Calculated properties

With r2SCAN, we obtain for an interstitial C atom at the TiN(111)/C54-TiSi₂(001) coincidence interface with N termination on the TiN side (most stable interstitial site, one solute atom per 1.38 nm², matched at 7:19 surface cells, rotated by 4.2°, TiN strained by -3.1% and -3.6%, with a the shortest axis and c the longest) (remark: not checked against measurements; an idealized interface, with no sites tried inside the TiN) a segregation energy relative to an interstitial site in bulk TiSi₂ (negative = favourable) of -1.89 eV.

With r2SCAN, we obtain for interstitial rhodium (Rhᵢ) in hexagonal TaN in #189 (remark: not checked against measurements; may not be converged with the cell's size; it pushes an atom of N off its site) a dissolution energy of Rh, referenced to bulk Rh of 7.17 eV.